Q: What does LAK give for a neutral missing N atom (next to 1 Ge and 2 Si) in rhombohedral Ge3Si3N8 (space group #146) (vs. pure elements, 28 atoms/cell) (remark: doubtful: it includes the strain energy of another functional's geometry)?
A: The formation energy is 4.40 eV.

Q: What does PBE give for a neutral Zr-on-Si antisite (site 2 of 2) in tetragonal HfZrSi2O8 (space group #119) (vs. pure elements, 36 atoms/cell)?
A: The formation energy is 1.38 eV.

Q: What does PBE give for a neutral missing Sb atom in trigonal ScGe2SbTe5 (space group #156) (vs. pure elements, 36 atoms/cell) (remark: doubtful: it includes the strain energy of another functional's geometry)?
A: The formation energy is 1.26 eV.

Task: estimate the r2SCAN+D3(BJ) result for a neutral O interstitial in Mg2H2O3 (space group P-3m1) (28-atom cell, from the pure elements).
Answer: formation energy 1.71 eV

Q: What does LDA give for a neutral missing S atom (site 2 of 3) in trigonal ZrSnS3Se (space group #156) (vs. pure elements, 24 atoms/cell) (remark: doubtful: it includes the strain energy of another functional's geometry)?
A: The formation energy is 1.81 eV.

Q: What does r2SCAN give for a neutral missing Ge atom (next to 2 Ge and 2 Si) in monoclinic Ge5Si (space group #8) (Si-rich limit, 30-atom supercell) (remark: doubtful: it includes the strain energy of another functional's geometry)?
A: The formation energy is 3.64 eV.

Q: What does PBE give for a neutral Ga vacancy (site 3 of 5) in In2Ga5As7 (space group P1) (28-atom cell, from the pure elements) (remark: doubtful)?
A: The formation energy is 3.24 eV.

Task: estimate the optB88-vdW result for a neutral As-on-In antisite (next to 4 P) in tetragonal In3P2As (space group #119) (vs. pure elements, 30 atoms/cell) (remark: doubtful: it includes the strain energy of another functional's geometry).
Answer: formation energy 1.61 eV

Task: estimate the PBEsol+D3 result for a neutral Ga-on-Al antisite (site 2 of 3) in triclinic Mg2GaAl3O8 (space group #1) (vs. pure elements, 28 atoms/cell) (remark: doubtful: it includes the strain energy of another functional's geometry).
Answer: formation energy 3.48 eV

Task: estimate the PBE+D3 result for a neutral Zn self-interstitial in wurtzite ZnTe (Zn-rich limit, 36-atom supercell) (remark: doubtful: it includes the strain energy of another functional's geometry).
Answer: formation energy 1.93 eV

Q: What does MACE-MPA-0 (machine-learned potential) give for a neutral missing B atom in trigonal AlBN2 (space group #156) ((0001) biaxial strain ε = -1.6%, 36-atom cell, relative to the pure elements)?
A: The formation energy is 3.93 eV.

Q: What does AM05 give for a neutral Mo-on-Si antisite in β-MoSi2 (space group P6222) (27-atom cell, Mo-rich) (remark: doubtful: it includes the strain energy of another functional's geometry)?
A: The formation energy is 2.24 eV.